Computed values

We ran RPBE on substitutional S on the Co site at the Σ3 (112)[11̄0] symmetric tilt grain boundary in CoSi₂ (fluorite structure) (solute coverage of one atom per 1.04 nm²) (remark: not checked against measurements) and found that its segregation energy from a substitutional site in bulk CoSi2 (negative if bound) (most stable site) is -0.51 eV.
We ran r²SCAN on Cu substituting for Co at the coincidence interface of Si-terminated CoSi2(111) with N-terminated WC-type TaN(0001) (solute substitution for Co at a distance of 1.4 Å from the interface plane, one solute per 0.86 nm², 7:12 surface-cell coincidence, 10.9° rotation, strain on TaN -2.2% and -2.2%) (remark: not checked against measurements; an idealized interface, with no sites tried inside the TaN; a lower structure may exist; the clean interface may be only metastable) and found that its segregation energy from a substitutional site in bulk CoSi2 (negative if bound) is 0.12 eV.
When substitutional Co on the Si site at the Si-terminated CoSi₂(111)/Ru(0001) coincidence interface (substituting for Si 3.4 Å from the interface plane, one antisite atom per 0.86 nm², matched at 7:13 surface cells, rotated by 5.2°, Ru strained by 2% and 2%) is calculated with r²SCAN (remark: not checked against measurements; an idealized interface, with no sites tried inside the Ru; the antisite atom relaxes over 1 Å off that site), the segregation energy from a substitutional site in bulk CoSi2 (negative if bound) is 1.06 eV.